Computed values

Mg on Hf's site next to Sn on Hf's site in monoclinic HfO2 (P21/c) (charge -1, spin 1/2, about C1 symmetry, nucleus: O with 3 Hf at 2.03 to 2.16 Å, 2.81 Å from the atom with the most spin) was studied in r2SCAN on HSE06 geometries (remark: this charge is never the stable one), where its quadrupolar coupling constant χ of oxygen-17 equals -1.15 MHz and its spin density integrated over the atom's Voronoi cell equals 0.050 electrons.
the aqueous conversion of [Hf(C5H7O2)2(H2O)4]²⁺ (square antiprismatic, singlet, ligand bound by 4 carbonyl O) to [Hf(C5H7O2)2(H2O)3]²⁺ (capped trigonal prismatic, singlet, ligand bound by 4 carbonyl O) (balanced by liquid water; ligand, in any protonation state: acetylacetonate) was studied in r2SCAN-D4/SMD//B3LYP-D4 with no outer waters (remark: not checked against measurements), where its standard Gibbs energy change (ΔG°, 25 °C) equals 4.9 kJ/mol.
Within LAK + Landauer transport, the (41-53) twin grain boundary in WC-structured TaN (remark: the same calculation in r2SCAN missed its lab check on pure metals' clean boundaries; a lower structure may exist; sensitive to the cell, as the crystal has few channels) is found to have an ASR (area-specific resistance) of 54.4 fΩ m², a mean electron reflectivity of 59.2 % and an area-normalised Landauer conductance, G/A of 0.01088 ×10¹⁵ S/m².
Within RPBE//rev-vdW-DF2, RuF5* + Zn* → RuF4* + ZnF* on Ru(0001) predosed to 15.7 Zn per nm² (1.02 nm² cell) (remark: an adsorbed state may be short-lived; it may split as it lands; the barrier may be too low, as DFT didn't follow the whole path; no saddle, as the path falls straight to the products) is found to have an E_max(proposed path) − ΣE(separately adsorbed reactants) of 0.30 eV.
an M-phase (P21/c) Hf0.5Zr0.5O2 (-111) film with 6 layers of metal ions and vacuum on both sides (Hf and Zr in alternate planes, bare, doped with 1 Ba for Hf and 1 O vacancy per 44 Å² cell, dopants in the outermost cation layer) was studied in one-shot HSE06 on r2SCAN+rVV10 orbitals and geometries (remark: the same calculation in r2SCAN+rVV10 missed its lab check), where its Ba segregation energy relative to the film center, negative if favourable equals -3.121 eV per Ba.
C on O's site next to interstitial Li in alpha-quartz SiO2 (P3221) (charge 0, spin 1/2, about C1 symmetry, nucleus: Li with 4 O at 1.74 to 2.16 Å, part of the defect, 4.69 Å from the atom with the most spin) was studied in DD-PBE0 on HSE06 geometries, where its contact hyperfine coupling to the lithium-7 nucleus equals -0.07 MHz, its ⁷Li dipolar hyperfine coupling T (A∥ = a_iso + 2T) equals 0.27 MHz, its e²qQ/h for ⁷Li equals 0.30 MHz and its spin density integrated over the atom's Voronoi cell equals 0.000 electrons.
Within DFT-r2SCAN, an excess Ti atom in non-crystalline Al3O3N (Fermi level at mid-gap) (remark: not checked against measurements; a learned potential made the glass) is found to have a preferred charge state of 3 e.
A Ga atom (bonded to 5 O; to 4 O without the defect; 3.50 Å from the defect) at an O vacancy holding one H (charge -1; as H on metal; the missing O was bonded to 2 Ga and 1 Zn; nearest metals Ga at 1.4 Å, Ga at 1.8 Å, Zn at 2.8 Å, Ga at 3.2 Å and Ga at 3.3 Å) in amorphous Ga-Zn oxide (Ga:Zn = 5:1) was studied in HSE06 on r2SCAN geometries (remark: such values missed their lab check; a learned potential made the glass; metals trap two of the electrons), where its ⁷¹Ga quadrupolar coupling constant C_Q equals 13.2 MHz.
Within DFT-HSE06, the Zn_Si–Pt_Si pair in Si (charge -1, spin 1/2, about Cs symmetry) (remark: sensitive to the k-mesh) is found to have a sum of Pt atomic spin populations of 0.23 electrons, a sum of Si atomic spin populations of 0.75 electrons and a sum of Zn atomic spin populations of 0.02 electrons.
the Ti5Si3 film grown by thermal ALD from sequential Ti(CH3)Cl3 and SiH4 exposures, in that order, on Si/Ti-terminated Ti5Si3(0001) (doses: 10 Pa for 2 s then 100 Pa for 10 s, with 5 s purges) was studied in a mean-field microkinetic model on rev-vdW-DF2 (worse than guessing on published processes) (remark: this model missed its lab check; growth from the precursor alone may be false; the model has no sink for the precursor's carbon, so any that stays limits growth; saturation is unsure, as dense layers rebuild the surface; no growth of Ti5Si3, with solid SiC favoured; that may be false, as this functional puts deposition too far uphill), where its net growth per cycle (GPC) of Si at 300 °C equals 0.00 atoms/nm², its net growth per cycle (GPC) of Ti at 300 °C equals 0.00 atoms/nm², its net growth per cycle (GPC) of Si at 400 °C equals 0.00 atoms/nm² and its net growth per cycle (GPC) of Ti at 400 °C equals 0.00 atoms/nm².
Within DFT-r2SCAN, the point defect Ar_i in zincblende BAs (remark: the spin is unsure; a lower state may be missing) is found to have an unpaired-electron count n_unp at a net charge of +1 of 1, an unpaired-electron count n_unp at a net charge of 0 of 0.0 and a local magnetic moment on the Ar atom in charge state +1, within its PAW sphere of 0.04 μB.
A top Ni atom (originally bonded to 5 Cl) carrying 2 CH3COO (the surface has 2 Cl fewer) on NiCl2(10-14) facet (1.44 nm² cell) was studied in r2SCAN+rVV10, where its Bader charge on Ni equals 1.22 e, its total Bader charge of the ligands equals -1.27 e, its outward shift of the Ni atom equals 0.04 Å, its shortest nickel–surface bond length equals 2.33 Å and its number of unbroken bonds between the Ni atom and the surface equals 3.
An ordered monolayer of the carboxylic acid C11H5F17O2 (R-COOH → RCOO* + H*, R = 1H,1H,2H,2H-perfluorodecyl, H* on a surface anion) on bare tetragonal SrTiO3(001), TiO2-ended (1.65 molecules per nm², 1 per cell) was studied in r2SCAN+rVV10 on rev-vdW-DF2 geometries (remark: this kind of calculation missed its lab check; such changes were mostly too negative), where its work function shift relative to the uncoated surface, from the vacuum potential step in the absence of band bending equals -0.63 eV.
Within TASK on r2SCAN geometries, BP (F-43m) with a substitutional magnesium concentration of 1.3×10²¹ cm⁻³ (3.12% of the boron sublattice) (periodic array of neutral dopants, at the undoped r2SCAN lattice, no spin-orbit coupling) (remark: the same calculation in HSE06 missed its lab check; the mass is rough, as the band is strongly mixed) is found to have a m*_opt (holes) of 0.449 m_0 and a ħω_p of 2.03 eV.
Within RPBE//r2SCAN+rVV10, the reaction O-Al(NMe2)2* + H2O → O-Al(NMe2)(OH)* + HNMe2 (co-reactant's ligand exchange; following O-H* + Al(NMe2)3 → O-Al(NMe2)2* + HNMe2; the grafted Al is bonded to one O and one OH of the surface) on hydroxylated α-Al2O3(0001) with 15.3 bridging OH per nm² (1.37 nm² cell) (remark: r2SCAN+rVV10 missed its lab check on barriers) is found to have an energy barrier from an intermediate of 0.53 eV, an energy of the transition state with respect to the infinitely separated reactants of 0.10 eV, a reverse barrier, largest rise from a minimum to a saddle of 0.66 eV and an overall ΔE‡ including the desorption step (greatest rise from any state to any that follows it) of 0.53 eV.
Within DFT-HSE06, Li on Al's site next to Sc on Al's site in wurtzite AlN (P63mc) (charge +1, spin 3/2, about Cs symmetry, nucleus: N with 2 Al at 1.86 Å, 1 Li at 1.99 Å and 1 Sc at 2.03 Å, 3.28 Å from the atom with the most spin) is found to have a net p-electron spin within the atom's projector augmented-wave sphere of 0.186 electrons.
An O atom (bonded to 1 In, 1 Ga and 1 Zn; 3.94 Å from the defect) at an O vacancy (charge +2; the missing O was bonded to 2 Ga; nearest metals Ga at 1.6 Å, Ga at 2.7 Å, Zn at 2.8 Å, Ga at 3.1 Å and In at 3.5 Å) in amorphous In-Ga-Zn oxide (In:Ga:Zn = 1:3:2) was studied in DFT-r2SCAN (remark: not checked against measurements; a learned potential made the glass; includes a lasting rearrangement of the glass; without the cell's charged background, about 0.2 eV higher per unit of positive charge; with the core hole its sign may differ), where its initial-state O 1s core-level binding energy shift relative to the O average in the defect-free film equals -0.10 eV and its O 1s binding energy shift without final-state effects, relative to the same atom in the absence of the defect equals 0.35 eV.
Within DD-RSH-CAM, the point defect Au_Zn in Zn4SeS3 (P-43m, No. 215) (an ordered alloy) (remark: this method missed its lab check on levels) is found to have a zero-phonon line for electron capture in charge state 0 of 2.38 eV, a reorganisation energy λ for electron capture by a centre of charge 0 of 0.34 eV, a ⟨ħω⟩ (e⁻ capture, initial q = 0) of 28 meV, a configuration-coordinate crossing-point barrier for electron capture by the 0 charge state of 3.09 eV, an emission peak energy for radiative electron capture in charge state 0 of 2.05 eV and a PL FWHM (300 K, electron capture, initial charge 0) of 0.33 eV.
Bi on Ga's site in wurtzite GaN (P63mc) (charge +2, no free-carrier scattering, 1e20 defects/cm³) was studied in PBEsol (partly with r2SCAN force constants) + T-matrix and Boltzmann transport (remark: the same calculation in r2SCAN missed its lab check on dopants that give free carriers; the defect's scattering is probably a little low; from a small supercell, whose images affect the defect strongly), where its in-plane (⊥ c) lattice thermal conductivity at 300 K equals 88.0 W/m·K and its κ_L ∥ c at 300 K equals 84.5 W/m·K.
the elementary step CH2CH(CH)O* + * → CH2CHO* + CH* on Pt(111) was studied in harmonic transition-state theory on rev-vdW-DF2 (remark: this method missed its lab check on barriers), where its log10 k_f(200 °C) in s⁻¹ equals 8.5, its log10 k_f(300 °C) in s⁻¹ equals 9.4, its log10 k_f(400 °C) in s⁻¹ equals 10.0 and its 300 °C reverse rate constant per site at unit coverages, log10(k/s⁻¹) equals -3.2.
Within DD-PBE0 on HSE06 geometries, the O_i–F_i pair in zincblende SiGe (an ordered alloy, charge 0, spin 1/2, about Cs symmetry, nucleus: Ge with 4 Si at 2.40 Å, 3.83 Å from the atom with the most spin) (remark: this charge is never the stable one; sensitive to the k-mesh) is found to have a spin density integrated over the atom's Voronoi cell of 0.043 electrons.
Within PBEsol on r2SCAN geometries, an excess Zn atom in non-crystalline WO3 (charge +2, mean over cells) (remark: not checked against measurements; a learned potential made the glass; may be too low, as a lower state was found; a lower path may be missing) is found to have a migration barrier over 10 Å from the lowest-energy site of 1.38 eV.
Within harmonic transition-state theory on RPBE//rev-vdW-DF2, the reaction SiH3N(CH3)2* → N(CH3)2* + SiH3* on Ni/Si-terminated NiSi(111) precovered with 3.5 N(CH3)2 per nm² (1.16 nm² cell) (remark: an adsorbed state may be short-lived; the barrier may be far too high, as the path may not begin at the reactant's lowest pose; the layer rearranges into a higher form than its reference, and a lower one may exist; getting through the layer probably has a higher barrier; may be too fast, as any rise to the separated fragments isn't counted; the reactant is unbound in this method, so this means little) is found to have a log10 k_f(200 °C) in s⁻¹ of -12.2, a log10 k_f(300 °C) in s⁻¹ of -8.3 and a log10 k_f(400 °C) in s⁻¹ of -5.7.
A Ga atom (bonded to 4 O; 3.52 Å from the defect) at an O vacancy (charge +2; the missing O was bonded to 1 Ga and 3 Zn; nearest metals Zn at 2.3 Å, Zn at 2.4 Å, Zn at 2.7 Å, Ga at 3.0 Å and Ga at 3.5 Å) in amorphous Ga-Zn mixed oxide with a molar Ga-to-Zn ratio of 1:2 was studied in DFT-r2SCAN (remark: such values missed their lab check; a learned potential made the glass), where its ⁷¹Ga quadrupolar coupling constant C_Q equals 18.2 MHz and its electric-field-gradient (EFG) asymmetry η equals 0.26.